{"formula": "splitting of surface-bound Si2H6 into 2 surface-bound SiH3 fragments on molybdenum(321) with a pre-existing silicon coverage of 5.4 atoms per nm²", "case": "in-plane cell area 1.11 nm²", "xc": "harmonic transition-state theory on r2SCAN+rVV10//rev-vdW-DF2", "remark": "the same calculation in rev-vdW-DF2 missed its lab check on clean surfaces' barriers; an adsorbate has partly split; it may split as it lands; the barrier may be far too high, as the top wasn't joined to the reactant; no saddle, as the path falls straight to the products; further bonds break past the saddle", "log10(kf/s⁻¹) at 200 °C": 2.9, "log10(kf/s⁻¹) at 300 °C": 4.6, "log10(kf/s⁻¹) at 400 °C": 5.7}
{"formula": "Ru(cyclo-CCHCHCHCH)* → Ru* + cyclo-CCHCHCHCH* on Ru(10-15)", "xc": "harmonic transition-state theory on RPBE//rev-vdW-DF2", "remark": "an adsorbate's ring lies on the surface, and has nearly left its metal", "log10(kf/s⁻¹) at 200 °C": 4.6, "log10(kf/s⁻¹) at 300 °C": 6.0, "log10(kf/s⁻¹) at 400 °C": 7.1}
{"formula": "reaction Rh(acac)(cod)* + O* → Rh(cod)* + CH3C(O)2CHC(CH3)O* on Rh(211) precovered with 7.9 O per nm²", "case": "1.78 nm² cell, acac: acetylacetonate, cod: 1,5-cyclooctadiene", "xc": "harmonic transition-state theory on rev-vdW-DF2", "remark": "this method missed its lab check on clean surfaces' barriers; the surface itself rearranges; the layer rearranges into a higher form than its reference, and a lower one may exist; only an estimate, as no saddle converged; may be too fast, as any rise to the separated fragments isn't counted", "log10 of the site-normalized forward rate constant in s⁻¹ at unit coverages, 200 °C": -3.7, "log10 of the site-normalized forward rate constant in s⁻¹ at unit coverages, 300 °C": -0.8, "log10 of the site-normalized forward rate constant in s⁻¹ at unit coverages, 400 °C": 1.3}
{"formula": "decomposition of adsorbed Ir(cyclo[C(CH2)CHCHCHCH])(1,5-cyclooctadiene) to adsorbed Ir(1,5-cyclooctadiene) and adsorbed cyclo[C(CH2)CHCHCHCH] on the (100) surface of iridium", "case": "cod: 1,5-cyclooctadiene", "xc": "harmonic transition-state theory on RPBE//rev-vdW-DF2", "remark": "an adsorbate's ring lies on the surface, and has nearly left its metal", "log10(kf/s⁻¹) at 200 °C": 11.5, "log10(kf/s⁻¹) at 300 °C": 11.9, "log10(kf/s⁻¹) at 400 °C": 12.3}
{"formula": "reaction AlH(N(CH3)3)* → Al(N(CH3)3)* + H* on Al/Cu-terminated θ-CuAl2(101)", "xc": "harmonic transition-state theory on RPBE//rev-vdW-DF2", "log10(kf/s⁻¹) at 200 °C": 10.3, "log10(kf/s⁻¹) at 300 °C": 10.8, "log10(kf/s⁻¹) at 400 °C": 11.2, "log10 of the reverse rate coefficient in s⁻¹ per surface site at 300 °C, for unit coverages of the reacting species": 8.2}